First-principles data

* amorphous HfAl2O5, one H2 molecule, at one cell's lowest site, centred 2.39 Å from the nearest atom of the undisturbed glass, closest contact H to O 2.16 Å, at rest: r²SCAN+rVV10 (remark: a learned potential made the glass; for the intact gas, which may also react with the glass) harmonic wavenumber of the guest with the glass held still (highest mode) 4300 cm-1, harmonic wavenumber of the guest with the glass held still (2nd highest mode) 610 cm-1, harmonic wavenumber of the guest with the glass held still (3rd highest mode) 570 cm-1, harmonic wavenumber of the guest with the glass held still (4th highest mode) 470 cm-1, harmonic wavenumber of the guest with the glass held still (5th highest mode) 420 cm-1, harmonic wavenumber of the guest with the glass held still (6th highest mode) 220 cm-1
* amorphous GeO2, one He atom, at one cell's lowest site, centred 3.26 Å from the nearest atom of the undisturbed glass, closest contact He to O 3.26 Å, at rest: r²SCAN+rVV10 (remark: a learned potential made the glass) harmonic wavenumber of the guest with the glass held still (highest mode) 60 cm-1
* amorphous Nb₂O₅ network, one N2 molecule, at one cell's bottleneck, in a ring of 5 Nb and 5 O atoms, centred 1.98 Å from the nearest atom of the undisturbed glass, closest contact N to O 2.29 Å, at the transition state: r²SCAN+rVV10 (remark: a learned potential made the glass; bonds of the glass change) harmonic wavenumber of the guest with the glass held still (highest mode) 2410 cm-1, harmonic wavenumber of the guest with the glass held still (2nd highest mode) 400 cm-1, harmonic wavenumber of the guest with the glass held still (3rd highest mode) 350 cm-1, harmonic wavenumber of the guest with the glass held still (4th highest mode) 320 cm-1, harmonic wavenumber of the guest with the glass held still (5th highest mode) 210 cm-1
* amorphous TiO₂ network, one N2 molecule, at one cell's lowest site, centred 2.24 Å from the nearest atom of the undisturbed glass, closest contact N to Ti 2.36 Å, at rest: r²SCAN+rVV10 (remark: a learned potential made the glass; bonds of the glass change) harmonic wavenumber of the guest with the glass held still (highest mode) 2490 cm-1, harmonic wavenumber of the guest with the glass held still (2nd highest mode) 410 cm-1, harmonic wavenumber of the guest with the glass held still (3rd highest mode) 250 cm-1, harmonic wavenumber of the guest with the glass held still (4th highest mode) 220 cm-1, harmonic wavenumber of the guest with the glass held still (5th highest mode) 190 cm-1, harmonic wavenumber of the guest with the glass held still (6th highest mode) 190 cm-1
* amorphous Ta₂O₅ network, one Ne atom, at one cell's lowest site, centred 2.6 Å from the nearest atom of the undisturbed glass, closest contact Ne to O 2.66 Å, at rest: r²SCAN+rVV10 (remark: a learned potential made the glass) harmonic wavenumber of the guest with the glass held still (highest mode) 170 cm-1, harmonic wavenumber of the guest with the glass held still (2nd highest mode) 80 cm-1, harmonic wavenumber of the guest with the glass held still (3rd highest mode) 70 cm-1
* amorphous SiOₓ with x = 1.5 (modelled as Si44O66), one Ar atom, at one cell's bottleneck, in a ring of 7 Si and 5 O atoms, centred 2.28 Å from the nearest atom of the undisturbed glass, closest contact Ar to O 2.66 Å, at the transition state: r²SCAN+rVV10 (remark: the glass is a bond-switching model; the top is approximate, as no saddle converged) harmonic wavenumber of the guest with the glass held still (highest mode) 260 cm-1, harmonic wavenumber of the guest with the glass held still (2nd highest mode) 180 cm-1
* amorphous GeSe₂ network, one NH3 molecule, at one cell's bottleneck, centred 2.26 Å from the nearest atom of the undisturbed glass, closest contact H to Se 2.66 Å, at the transition state: r²SCAN+rVV10 (remark: a learned potential made the glass; one of the path's saddles is unconfirmed, so the barrier may be too low; a lower path may be missing) harmonic wavenumber of the guest with the glass held still (highest mode) 3550 cm-1, harmonic wavenumber of the guest with the glass held still (2nd highest mode) 3540 cm-1, harmonic wavenumber of the guest with the glass held still (3rd highest mode) 3410 cm-1, harmonic wavenumber of the guest with the glass held still (4th highest mode) 1620 cm-1, harmonic wavenumber of the guest with the glass held still (5th highest mode) 1600 cm-1, harmonic wavenumber of the guest with the glass held still (6th highest mode) 1060 cm-1
* Si-rich a-SiN:H with 13 at.% H (Si₅₂N₅₆H₁₆ model), one Ar atom, at one cell's lowest site, centred 2.22 Å from the nearest atom of the undisturbed glass, closest contact Ar to H 2.39 Å, at rest: r²SCAN+rVV10 (remark: the glass is a bond-switching model) harmonic wavenumber of the guest with the glass held still (highest mode) 160 cm-1, harmonic wavenumber of the guest with the glass held still (2nd highest mode) 120 cm-1, harmonic wavenumber of the guest with the glass held still (3rd highest mode) 90 cm-1
* amorphous ZrSiO₄ network, one H2 molecule, at one cell's bottleneck, in a ring of 5 Zr, 2 Si and 7 O atoms, centred 1.37 Å from the nearest atom of the undisturbed glass, closest contact H to O 1.92 Å, at the transition state: r²SCAN+rVV10 (remark: a learned potential made the glass; bonds of the glass change) harmonic wavenumber of the guest with the glass held still (highest mode) 4160 cm-1, harmonic wavenumber of the guest with the glass held still (2nd highest mode) 1150 cm-1, harmonic wavenumber of the guest with the glass held still (3rd highest mode) 990 cm-1, harmonic wavenumber of the guest with the glass held still (4th highest mode) 710 cm-1, harmonic wavenumber of the guest with the glass held still (5th highest mode) 400 cm-1
* amorphous Sc₂O₃ network, one Ar atom, at one cell's lowest site, centred 1.22 Å from the nearest atom of the undisturbed glass, closest contact Ar to O 2.65 Å, at rest: r²SCAN+rVV10 (remark: a learned potential made the glass; bonds of the glass change) harmonic wavenumber of the guest with the glass held still (highest mode) 240 cm-1, harmonic wavenumber of the guest with the glass held still (2nd highest mode) 150 cm-1, harmonic wavenumber of the guest with the glass held still (3rd highest mode) 120 cm-1
* amorphous LaAlO₃ network, one He atom, at one cell's bottleneck, in a ring of 2 Al, 2 La and 4 O atoms, centred 1.83 Å from the nearest atom of the undisturbed glass, closest contact He to O 2.09 Å, at the transition state: r²SCAN+rVV10 (remark: a learned potential made the glass; the top is approximate, as no saddle converged) harmonic wavenumber of the guest with the glass held still (highest mode) 720 cm-1, harmonic wavenumber of the guest with the glass held still (2nd highest mode) 460 cm-1
* amorphous Na₂Si₂O₅ network, one H2 molecule, at one cell's lowest site, centred 2.32 Å from the nearest atom of the undisturbed glass, closest contact H to O 2.33 Å, at rest: r²SCAN+rVV10 (remark: a learned potential made the glass) harmonic wavenumber of the guest with the glass held still (highest mode) 4210 cm-1, harmonic wavenumber of the guest with the glass held still (2nd highest mode) 720 cm-1, harmonic wavenumber of the guest with the glass held still (3rd highest mode) 520 cm-1, harmonic wavenumber of the guest with the glass held still (4th highest mode) 390 cm-1, harmonic wavenumber of the guest with the glass held still (5th highest mode) 280 cm-1, harmonic wavenumber of the guest with the glass held still (6th highest mode) 130 cm-1
* bond-switching model of amorphous SiO₂ at normal density, one HCl molecule, at one cell's bottleneck, centred 2.49 Å from the nearest atom of the undisturbed glass, closest contact H to O 2.55 Å, at the transition state: r²SCAN+rVV10 (remark: the glass is a bond-switching model; the gas only turns or shifts at the saddle; the top is approximate, as no saddle converged) harmonic wavenumber of the guest with the glass held still (highest mode) 2930 cm-1, harmonic wavenumber of the guest with the glass held still (2nd highest mode) 370 cm-1, harmonic wavenumber of the guest with the glass held still (3rd highest mode) 260 cm-1, harmonic wavenumber of the guest with the glass held still (4th highest mode) 210 cm-1, harmonic wavenumber of the guest with the glass held still (5th highest mode) 120 cm-1
* amorphous InGaZnO4, one Kr atom, at one cell's bottleneck, centred 1.64 Å from the nearest atom of the undisturbed glass, closest contact Kr to Zn 2.60 Å, at the transition state: r²SCAN+rVV10 (remark: a learned potential made the glass; bonds of the glass change; the gas only turns or shifts at the saddle; one of the path's saddles is unconfirmed, so the barrier may be too low; a lower path may be missing) harmonic wavenumber of the guest with the glass held still (highest mode) 200 cm-1, harmonic wavenumber of the guest with the glass held still (2nd highest mode) 160 cm-1
* amorphous TiSi₂O₆ network, one N2 molecule, at one cell's lowest site, centred 3.13 Å from the nearest atom of the undisturbed glass, closest contact N to O 3.10 Å, at rest: r²SCAN+rVV10 (remark: a learned potential made the glass) harmonic wavenumber of the guest with the glass held still (highest mode) 2500 cm-1, harmonic wavenumber of the guest with the glass held still (2nd highest mode) 110 cm-1, harmonic wavenumber of the guest with the glass held still (3rd highest mode) 80 cm-1, harmonic wavenumber of the guest with the glass held still (4th highest mode) 80 cm-1, harmonic wavenumber of the guest with the glass held still (5th highest mode) 60 cm-1, harmonic wavenumber of the guest with the glass held still (6th highest mode) 50 cm-1
* SiOₓ glass (x = 1.75, simulated as Si₄₀O₇₀), one N2 molecule, at one cell's bottleneck, in a ring of 7 Si and 6 O atoms, centred 2.38 Å from the nearest atom of the undisturbed glass, closest contact N to O 2.63 Å, at the transition state: r²SCAN+rVV10 (remark: the glass is a bond-switching model) harmonic wavenumber of the guest with the glass held still (highest mode) 2490 cm-1, harmonic wavenumber of the guest with the glass held still (2nd highest mode) 250 cm-1, harmonic wavenumber of the guest with the glass held still (3rd highest mode) 240 cm-1, harmonic wavenumber of the guest with the glass held still (4th highest mode) 180 cm-1, harmonic wavenumber of the guest with the glass held still (5th highest mode) 140 cm-1
* amorphous Al₂SiO₅ network, one Ne atom, at one cell's bottleneck, in a ring of 3 Al, 3 Si and 6 O atoms, centred 1.69 Å from the nearest atom of the undisturbed glass, closest contact Ne to O 2.36 Å, at the transition state: r²SCAN+rVV10 (remark: a learned potential made the glass) harmonic wavenumber of the guest with the glass held still (highest mode) 360 cm-1, harmonic wavenumber of the guest with the glass held still (2nd highest mode) 230 cm-1